Simulation summary

[r2SCAN+rVV10] β-Si3N4(0001) with 6.0 NH2/nm² and 6.0 NH/nm², band of the antisymmetric Si-N stretch of NH bonded to two Si (2 modes per cell) at the reacting site after the step N-H* + HfI4 → N-HfI3* + HI, in-plane cell area of 1.5 nm² (remark: such values missed their lab check in r2SCAN+rVV10; the product may have lower forms): lowest harmonic normal-mode frequency within the band = 934 cm⁻¹, harmonic wave number of the uppermost mode in the band = 965 cm⁻¹, harmonic infrared absorption frequency for surface-normal polarisation = 944 cm⁻¹, harmonic IR band position for light polarized parallel to the surface = 954 cm⁻¹
[harmonic transition-state theory on rev-vdW-DF2] reaction Cu(C2H4)* → Cu* + C2H4* on Al/Cu-terminated η2-CuAl(001) (axes b < c < a) (remark: this method missed its lab check on barriers): log10 of the forward rate constant in s⁻¹ at 200 °C = 6.2, log10 of the forward rate constant in s⁻¹ at 300 °C = 7.2, log10 of the forward rate constant in s⁻¹ at 400 °C = 8.0, log10(k_rev/s⁻¹) at 300 °C, per site at unit coverages = 6.0
[PBE0-D3(BJ)//ωB97X-D3(BJ)] pre-reaction complex of the gas-phase protolysis ScBrF2 + HF → ScF3 + HBr, multiplicity = 1 (remark: not checked against measurements): ΔH_298 with respect to the isolated reactants = -78.8 kJ/mol
[r²SCAN] wurtzite GaN [P63mc], B on Ga's site next to interstitial Li, charge +1, Cs symmetry, local vibrational mode: the 8th highest of 9, in a phonon gap: kinetic energy fraction of the mode localized on a Ga neighbor at 2.54 Å from the defect Li = 0.02, angle between the c axis and the displacement of the defect B atom = 44 degrees
[r²SCAN] monoclinic HfO2 [P21/c], Ta on Hf's site next to interstitial H, charge 0 (remark: such values missed their lab check, which had only other elements): Hf 4f binding energy shift relative to defect-free bulk in the initial-state approximation (single atom 3.8 Å from the defect centre) = -0.10 eV
[HSE06-D3(BJ)//r2SCAN+rVV10 with a ωB97M-V cluster correction] silicon (100) surface in the 2×1 reconstruction with one hydrogen atom at each end of every dimer, etch step (*Si)2(*SiH)Si• + PF5(g) → (*Si)2(*SiH)SiF + PF4(g) (the dangling bond taking F from PF5), simulation cell of 1.18 nm² (remark: not checked against measurements; other bonds change too): ΔE (separated reactants → separated products) = -0.24 eV, ΔE_rxn from isolated reactants to adsorbed products (before desorption) = -0.61 eV, desorption energy of the gas-phase product = 0.37 eV
[harmonic transition-state theory on rev-vdW-DF2] elementary step SiH(CH3)3* → SiH(CH3)2* + CH3* on Ru(0001) at an O precoverage of 9.8 nm⁻², in-plane cell area 1.02 nm² (remark: this method missed its lab check on clean surfaces' barriers; the barrier may be too high, as the path starts above the reactants' lowest state; the layer rearranges into a higher form than its reference, and a lower one may exist; DFT didn't follow the whole path; may be too fast, as any rise to the separated fragments isn't counted): log10 of the forward rate constant in s⁻¹ at 200 °C = -5.6, log10 of the forward rate constant in s⁻¹ at 300 °C = -2.7, log10 of the forward rate constant in s⁻¹ at 400 °C = -0.7
[DD-RSH-CAM] ordered Mg0.125Zn0.875Se [F-43m], point defect H_{i}, ordered alloy (remark: a lower state may be missing; this method missed its lab check): (+/-) transition level above the valence band = 2.03 eV, (+/-) transition level below the conduction band = 1.17 eV
[r²SCAN] O2Zr [Pca21], polar o-phase (b < c < a setting), uniaxial tensile stress along [100], lateral stresses relaxed: strain perpendicular to both the pulling direction and [010] at 5.6% axial extension = -0.2 %, strain perpendicular to both the pulling direction and [010] at 6.2% axial extension = 2.2 %, strain perpendicular to both the pulling direction and [010] at 7.5% axial extension = 2.4 %
[r²SCAN] amorphous mixed oxide of indium, gallium and zinc in the atomic proportions 1:3:6, Ga atom (bonded to 4 O at 1.82 to 1.91 Å), sample 6, generated by quenching, no defect introduced (remark: such values missed their lab check; a learned potential made the glass): C_Q(⁷¹Ga) = 18.3 MHz, electric field gradient asymmetry parameter = 0.81
[rev-vdW-DF2] 6-layer WS2 with the layer registry AbA/BcB/CaC/BcB/CaC/BcB, stacking listed bottom to top, anions in uppercase (remark: not checked against measurements): mean electrostatic potential at the atomic positions in layer 2 referenced to that in layer 1 (bottom layer counted first) = -52.2 mV, mean electrostatic potential at the atomic positions in layer 3 referenced to that in layer 2 (bottom layer counted first) = -60.1 mV, mean electrostatic potential at the atomic positions in layer 4 referenced to that in layer 3 (bottom layer counted first) = 59.8 mV, mean electrostatic potential at the atomic positions in layer 5 referenced to that in layer 4 (bottom layer counted first) = -59.9 mV, mean electrostatic potential at the atomic positions in layer 6 referenced to that in layer 5 (bottom layer counted first) = 51.4 mV
[HSE06//r2SCAN+rVV10] 4H-SiC(000-1), with one H on each top C atom, after adsorbing 2.0 HF per nm², reaction HF(g) → HF(surface, split or whole), 0.98 nm² cell (remark: r2SCAN+rVV10 missed its lab check on metals; a rebuilt layer, which a real surface needn't reach; on the hexagonally stacked one of this polytype's two terraces): ΔE_r averaged over coverage from 0 to this value = -0.65 eV, mean ΔE_rxn from 1.0 nm⁻² up to this coverage = -0.62 eV
[ωB97X-D3(BJ)] the gas-phase reaction Ru(dmpd)2 + Si(NH2)4 → Ru(dmpd)(NH2) + Si(NH2)3(CH(C(CH2)(CH3))2), second reactant: a molecular model of an amino group; surface modeled: silicon nitride; dmpd: 2,4-dimethylpentadienyl: change in entropy from reactants to products at 298 K and 1 bar = 78.7 J/(mol K), ΣZPE(products) − ΣZPE(reactants) = -9.0 kJ/mol
[DD-RSH-CAM] wurtzite BeO [P63mc], Au on Be's site (remark: spin-orbit coupling matters here, and is left out; less sure for a partly filled d or f shell; the carriers may be the host's own; a charge may not be stable; the host's gap may be too wide; this method missed its lab check): (3+/2+) triple donor level above the valence band = 0.55 eV, (3+/2+) triple donor level below the conduction band = 11.11 eV
[r2SCAN with a full core hole] amorphous mixed oxide of indium, gallium and zinc in the atomic proportions 1:3:2, O atom (neighbours Ga at 1.93 Å (which has 4 O), Zn at 2.02 Å (4 O), Zn at 2.02 Å (4 O), In at 2.11 Å (4 O); 3.98 Å from the defect) at an O vacancy (charge 0; the missing O was bonded to 1 In, 2 Ga and 1 Zn; nearest metals In at 1.6 Å, Ga at 2.0 Å, Zn at 2.1 Å, Ga at 2.2 Å and Zn at 3.6 Å), smeared by 1 eV, energy axis anchored to the peak position measured for ZnO (remark: such values missed their lab check; a learned potential made the glass): O K-edge XANES onset energy at σ = 0.25 Mb = 532.39 eV, center of gravity of the O K-edge absorption from 528 to 548 eV = 538.74 eV, E_peak (O K-edge XAS, peak 1 of 4) = 534.2 eV, energy position of oxygen K-edge XANES peak 2 of 4 = 536.1 eV, oxygen K-edge NEXAFS peak position (3rd peak out of 4) = 540.1 eV, position of the 4th of 4 absorption peaks at the O K edge = 543.9 eV
[HSE] cubic diamond (C), point defect Li_{C}, net spin moment: 2 μB for charge +1, 3 μB for charge 0 (remark: the spin is unsure): (+/0) donor level above the valence band = 0.97 eV, (+/0) donor level below the conduction band = 4.33 eV
[DD-PBE0 on HSE06 geometries] HfO4Si [I41/amd], point defect Cu_{Hf}, Q = -1, S = 1, pseudo-C2v symmetry: total spin population on the Cu atoms = 1.11 electrons, total spin population on the Hf atoms = 0.00 electrons, total spin population on the O atoms = 0.88 electrons, total spin population on the Si atoms = 0.01 electrons
[GGA-PBEsol] wurtzite AlN with 8.33% Y on the cation sublattice, biaxially strained (+1%) (0001) film, single Al44Y4N48 SQS, coherent polarization reversal through the layered hexagonal phase (remark: not checked against measurements): energy barrier for polarization reversal = 296.8 meV per formula unit, end-point energy difference of the switching path (final minus initial) at fixed dopant arrangement = 0.4 meV per formula unit
[GGA-PBEsol] amorphous SiO2 slab bearing 4.1 OH per square nanometer of surface, band of the bend of OH bonded to Hf and Si (mixed with the Si-O stretch of O bonded to Hf and Si; the higher in wavenumber of 2 such; one mode per cell) at the reacting site after the step (O)2HfCl2* + H2O → (O)2HfCl(OH)* + HCl (earlier: HfCl4 binds at O-H and loses Cl as HCl, then the grafted group loses Cl as HCl to another O-H), in-plane cell area of 1.5 nm² (remark: such values missed their lab check in r2SCAN+rVV10; one small patch, and a learned potential made the glass; the product may have lower forms): harmonic frequency = 963 cm⁻¹
[B3LYP-D4/C-PCM] intermediate formed during F⁻-induced Si–O scission of the SiO2 model cluster Si(OH)2F-OSiH3 in water, 1 further explicit water, etchant at 1 mol/L, associative path; at this point: adduct: internuclear distance of the scissile Si–O bond to the leaving group = 1.684 Å
[binary-encounter-Bethe (BEB) theory on G0W0 levels//ωB97X-D3(BJ)] gaseous Mg(SiH3)2, name: bis(silyl)magnesium (remark: not checked against measurements): total ionization cross section at an incident electron energy of 10 eV = 0.410 Å², total ionization cross section at an incident electron energy of 12 eV = 1.39 Å², total ionization cross section at an incident electron energy of 15 eV = 4.12 Å², total ionization cross section at an incident electron energy of 20 eV = 7.79 Å², total ionization cross section at an incident electron energy of 30 eV = 11.8 Å², total ionization cross section at an incident electron energy of 50 eV = 13.6 Å²
[RPBE//r2SCAN+rVV10] fluorinated monoclinic HfO2(-111), with 18.3 F per nm², reaction Hf(PEt3)2* + 4 F* → Hf vacancy + HfF4(PEt3)2(g) at a top Hf atom (originally bonded to 6 F; already out on the surface, 6.3 Å from its lattice site), in a rebuilt form of the surface, 1.31 nm² cell (remark: not checked against measurements; crowded by its periodic images; the surface has many rebuilt forms, and lower ones may exist; the surface is metastable, as it has a lower form): desorption energy of the etching product = 0.63 eV
[harmonic transition-state theory on rev-vdW-DF2] surface reaction HCl(a) → Cl(a) + H(a) over Si-terminated NbSi2(10-12) precovered by Cl at 9.1 per nm², in-plane cell area 1.53 nm² (remark: this method missed its lab check on clean surfaces' barriers; the layer has a lower arrangement that the search missed; the surface itself rearranges; counts from the reactant's rearranged layer; the search may have missed a lower arrangement of the layer; may include a further rebuilding of the surface): log10 γ (reaction probability per gas-phase collision with the surface, no blocking by the layer, 300 °C) = -8.6
[rev-vdW-DF2] scission of surface-bound CHCO into surface-bound CH and CO on Rh(100) (remark: this method missed its lab check): energy barrier for the surface reaction from the adsorbed initial state = 0.30 eV
[r2SCAN on HSE06 geometries] periclase (MgO), point defect Mn_{Mg}, q = +1, S = 2, ~D_4h symmetry: total spin population on the Mg atoms = 0.02 electrons, total spin population on the Mn atoms = 3.71 electrons, total spin population on the O atoms = 0.27 electrons
[r2SCAN ΔSCF on r2SCAN+rVV10 geometries] adsorbate-free Co(0001), C atom (in C2H5N; bonded to 3 H and N) of the adsorbed product of the step NMe2* → MeN=CH2* + H* (earlier: NMe2 is adsorbed alone), areal coverage of 1.19 per square nanometer (remark: its lab check passed, but had no case like this; the product may have lower forms): C 1s binding energy (referenced to the Fermi level, calibrated to one measured line) = 285.41 eV
[r²SCAN] Si-doped InAlP2 (P4̅m2), 6.25% Si_P, 1.4×10²¹ cm⁻³, ordered alloy, periodic dopants in charge state q = 0, undoped lattice parameters from r2SCAN, w/o SOC (remark: not checked against measurements): Ω_cell × rms hole–dopant matrix element M_kk′ for k and k′ 0.78 Å⁻¹ apart at 0.21 eV from the band edge = 180 eV Å³
[HSE] wurtzite OZn [P63mc], Si_{Zn}–V_{O} center, net spin moment: 1 μB for charge +3, 0 μB for charge +2 (remark: one charge is never the lowest (negative U); the pair isn't bound at some charges; from an extrapolated curve; such barriers missed their lab check, and real ones can be far lower): classical barrier for electron capture at charge state +3 (configuration-coordinate diagram) = 0.07 eV
[harmonic transition-state theory on rev-vdW-DF2] the reaction CHCHCCHCH* → CHCHCCH* + CH* on Ir(100) (remark: this method missed its lab check on barriers): log10 of the forward rate constant in s⁻¹ at 200 °C = -1.3, log10 of the forward rate constant in s⁻¹ at 300 °C = 1.2, log10 of the forward rate constant in s⁻¹ at 400 °C = 3.0, log10(k_rev/s⁻¹) at 300 °C, per site at unit coverages = -1.0
[r2SCAN ΔSCF on r2SCAN+rVV10 geometries] clean (111)-oriented Cu2O surface, surface Cu atom (bonded to H and O, and to Si of the adsorbate; 0.6 Å below the adsorbate-free surface's top heavy atom; one of 2 alike) beside reacted Si2H6 (split into SiH3 (on Cu and O) and SiH3 (on Cu)), areal coverage of 0.81 per square nanometer (remark: its lab check passed, but had no case like this; another termination may be more stable; the surface is metastable, as it has a lower form; includes a rearrangement of the slab; other products may be lower; less sure for a transition metal in a compound): Cu 2p3/2 CLS relative to the substrate component = 0.90 eV, ΔBE_initial(Cu 2p3/2) vs. substrate peak = 0.64 eV, Cu 2p3/2 final-state shift vs. the substrate line = 0.26 eV
[r2SCAN molecular dynamics] clean (100) surface of tungsten, one impact of a neutral 25 eV He atom, 0 K slab, normal-incidence trajectory whose line lies 1.81 Å and 1.89 Å from two W atoms at the top, taken at the projectile's force maximum (remark: the total energy wasn't well conserved; one trajectory, not a mean): E_kin,proj = 0.74 eV
[HSE] beta-Ga2O3 [C2/m, #12], Tc dopant on a Ga site, charge +3, spin 1/2, on the Ga site with 4 O at a mean 1.84 Å, about Cs symmetry, nucleus: Ga with 4 O at 1.81 to 1.97 Å, 3.16 Å from the atom with the most spin, mean of 2 alike (remark: the isotropic part lacks core polarization): A_iso(⁶⁹Ga) = 29.9 MHz, b(⁶⁹Ga) (axial hf term, A∥ = a + 2b) = 4.20 MHz